Computed values

formula & symmetry & system & functional & result \\
\hline
cubic Co1 Mg1 Ru1 Si1 & F$\bar{4}$3m & - & r²SCAN+rVV10 & density of states within about 0.2 eV of the Fermi level 0.398 states/eV per atom; mean Fermi velocity 5.810 10⁵ m/s \\
Au2Pd3Sn2 & C2/m & (001) surface, 13.1 Å film & OFR2 & density of states within about 0.2 eV of the Fermi level 0.393 states/eV per atom \\
trigonal C4 Si1 Ta1 Zr2(11$\bar{2}$0) slab & P3m1 & film thickness 5.1 Å & r2SCAN meta-GGA & density of states within about 0.2 eV of the Fermi level 0.286 states/eV per atom \\
monoclinic Co1 Ni2 Se4(001) slab & C2/m & film thickness 5.3 Å & HSEsol & density of states within about 0.2 eV of the Fermi level 0.429 states/eV per atom \\
monoclinic Ir2 Sn3(110) slab & C2/c & film thickness 10.3 Å & r²SCAN+SOC & density of states within about 0.2 eV of the Fermi level 0.446 states/eV per atom \\
tetragonal C5 Ta2 V1 W2 & I4/mmm & - & HISS & density of states within about 0.2 eV of the Fermi level 0.363 states/eV per atom \\
trigonal Mg2 Pd4 Sc3 & P$\bar{3}$m1 & - & HSE06 hybrid DFT & density of states within about 0.2 eV of the Fermi level 0.572 states/eV per atom \\
V2O3 & C2/m & (100) surface, 19.9 Å film & r2SCAN meta-GGA & density of states within about 0.2 eV of the Fermi level 0.576 states/eV per atom \\